formula & symmetry & case & theory & remark & result \\
\hline
Si(100)-(2×1) with the dangling bond of every dimer atom saturated by one H & - & Hf atom (in C12H30HfN3; bonded to 3 N, and to Si of the surface) of the adsorbed product of the step Si-H* + Hf(NEt2)4 → Si-Hf(NEt2)3* + HNEt2, θ = 0.85 nm⁻² & r2SCAN+rVV10 & the product may have lower forms & bond length Hf-N 2.01 Å; bond length Hf-Si (to the surface) 2.83 Å; height above the adsorbate-free surface's top heavy atom 2.9 Å \\
clean C54-TiSi$_{2}$(001) & - & MoCl5 adsorbed on a full inhibitor layer of acetic acid (bound by AcOH → C2H3O2* + H*; 3.2 per nm²), less one molecule per cell,, slab cell with a surface area of 1.57 nm² & transition-state theory on rev-vdW-DF2//r2SCAN+rVV10 & not checked against measurements; the slab has a lower form; with estimated vibrations & Arrhenius activation energy of molecular desorption (400 °C) 3.60 eV; log10 of the rate constant of molecular desorption in s⁻¹ (250 °C) -15.3; log10 of the rate constant of molecular desorption in s⁻¹ (400 °C) -7.6; log10 of the rate constant of molecular desorption in s⁻¹ (550 °C) -2.7 \\
Si$_{2}$W & I4/mmm, #139 & suspended 1.03 nm diameter [001]-oriented nanowire, wire stoichiometry W$_{16}$Si$_{32}$, 48 atoms in the 1D unit cell & PBEsol on rescaled r2SCAN geometries & this method missed its lab check on elements' work functions & work function 4.55 eV \\
amorphous HfO$_{2}$ with 6.7×10¹⁴ OH/cm² & - & reaction O-H* + Hf(MeCp)2Me2 → O-Hf(MeCp)2Me* + CH4 (Hf(MeCp)2Me2 = dimethylbis(methylcyclopentadienyl)hafnium) at a full inhibitor layer of aniline (bound by aniline + OH* → C6H6N* + H2O; 4.2 per nm²), 1.19 nm² surface unit cell, gas-phase pressure of 10 Pa & transition-state theory on optB88-vdW//r2SCAN+rVV10 & not checked against measurements; crowded by its periodic images; from a constrained structure, not a true saddle; one patch of a glass that a learned potential made; the final products' energy is unknown; with estimated vibrations & log10 of the net rate per site in s⁻¹, ignoring competing reactions (150 °C) -53.4; log10 of the net rate per site in s⁻¹, ignoring competing reactions (250 °C) -43.8; log10 of the net rate per site in s⁻¹, ignoring competing reactions (350 °C) -37.3 \\
single Ni atom on suspended graphene with a hexavacancy (one C6 ring missing) whose 6 rim atoms are each saturated with one F & - & - & HSE06+rVV10 on r2SCAN+rVV10 geometries & the same calculation in r2SCAN+rVV10 missed its lab check; a lower state that displaces an atom of the sheet isn't counted & binding energy (at its deepest site, against the free atom, positive if bound) 0.92 eV; energy relative to an adatom on the pristine sheet (at its deepest site) -0.35 eV \\
the aqueous conversion of [Sn(C2H6O7P2)(H2O)2] (seesaw, singlet, ligand bound by 2 phosphoryl O, protonated at alcohol O and phosphoryl O ×2) to [Sn(C2H6O7P2)(H2O)] (trigonal pyramidal, singlet, ligand bound by 2 phosphoryl O, protonated at alcohol O and phosphoryl O ×2) & - & balanced by liquid water; ligand, in any protonation state: 1-hydroxyethane-1,1-diphosphonate & ωB97M-V/SMD//B3LYP-D4 with 12 explicit outer waters and a learned potential's vibrations & not checked against measurements; unsure by about 10 kJ/mol & standard Gibbs energy change at 25 °C 10.0 kJ/mol \\
gaseous Sb(SH) & - & name: (sulfanyl)antimony & ωB97M-V without VV10//ωB97X-D3(BJ) & - & dipole moment 1.22 D \\
SiH$_{4}$/Mo(110), clean surface & - & molecular adsorption, coverage 0.89 nm⁻² & rev-vdW-DF2 & the same calculation in r2SCAN+rVV10 missed its lab check; partly dissociated, with a bond stretched by over 18%; at best metastable, as a reacted form is lower in r2SCAN+rVV10 & adsorption energy (negative if bound) -2.45 eV \\
diffusion of the Co self-interstitial along the Σ11 (113)[1-10] symmetric tilt grain boundary in fluorite CoSi2 & - & - & RPBE & not checked against measurements & segregation energy from the same defect in bulk CoSi2 (negative if bound) 0.06 eV \\
antipolar orthorhombic (Pbca) Hf0.5Zr0.5O2 with Ga on 6.25% of the cation sites and compensating vacancies on 1.56% of the O sites & - & clamped to the polar phase's (001) plane at -2% biaxial strain, in its own lowest orientation, one quasi-random Hf15Zr15Ga2O63 cell & DFT-PBEsol & not checked against measurements & shortest edge of the pseudocubic cell 4.923 Å; middle edge of the pseudocubic cell 5.131 Å; longest edge of the pseudocubic cell 5.223 Å \\
pre-reactive complex in the gas-phase insertion reaction of GeH$_{4}$ with SiH$_{2}$ to give GeH$_{3}$SiH$_{3}$ & - & total electron spin 0 & r2SCAN-D4//ωB97X-D3(BJ) & not checked against measurements & enthalpy at 298 K relative to the separated reactants -60.3 kJ/mol \\
Nb$_{2}$O$_{5}$ in the amorphous state & - & one Ar atom, lowest-energy interstitial site of one cell, centre 2.72 Å from the nearest pristine host atom, shortest contact with the host Ar···O 2.87 Å & r2SCAN on r2SCAN+rVV10 geometries & not checked against measurements; a learned potential made the glass & solution energy (from the free gas, negative if bound) 0.36 eV \\